DFT results

According to SCAN, ordered WSi0.5Ge1.5 (Amm2) has an average volume per atom of 14.4 A^3/atom.